Compound & Symmetry & Case & Functional & Remark & Result \\
\hline
monoclinic HfO2 & P21/c & Lu on Hf's site next to a vacancy of O, charge 0, spin 1/2, on the O site with 3 Hf at a mean 2.08 Å, about C1 symmetry, nucleus: O with 3 Hf at 2.04 to 2.17 Å, 3.73 Å from the atom with the most spin & hybrid DFT (HSE06) & - & ¹⁷O isotropic hyperfine coupling constant -8.70 MHz; anisotropic part b of the ¹⁷O hyperfine interaction (A∥ = a$_{iso}$ + 2b) -1.57 MHz; ¹⁷O quadrupolar coupling constant C$_{Q}$ 1.17 MHz; EFG asymmetry (V$_{xx}$ − V$_{yy}$)/V$_{zz}$ 0.68; net spin within the atom's Voronoi cell 0.037 electrons; s-orbital spin population in the atom's PAW sphere 0.001 electrons \\
α-Al$_{2}$O$_{3}$ & - & sulfur replacing oxygen ($\mathrm{S_{O}}$), charge +1, spin 1/2, about C2 symmetry, nucleus: O with 4 Al at 1.84 to 2.06 Å, 2.74 Å from the atom with the most spin, mean of 2 alike & DD-PBE0 on HSE06 geometries & this charge is never the stable one & ¹⁷O isotropic hyperfine coupling constant -3.43 MHz; anisotropic part b of the ¹⁷O hyperfine interaction (A∥ = a$_{iso}$ + 2b) -2.24 MHz; ¹⁷O quadrupolar coupling constant C$_{Q}$ 2.50 MHz; net spin within the atom's Voronoi cell 0.011 electrons \\
monoclinic ZrO2 & P21/c & Ca on Zr's site next to a vacancy of O, charge +1, spin 1/2, on the O site with 3 Zr at a mean 2.09 Å, about C1 symmetry, nucleus: O with 3 Zr at 2.05 to 2.22 Å, 2.53 Å from the atom with the most spin & DD-PBE0 on HSE06 geometries & this charge is never the stable one & ¹⁷O isotropic hyperfine coupling constant -18.4 MHz; anisotropic part b of the ¹⁷O hyperfine interaction (A∥ = a$_{iso}$ + 2b) -17.6 MHz; ¹⁷O quadrupolar coupling constant C$_{Q}$ -1.95 MHz; net spin within the atom's Voronoi cell 0.104 electrons \\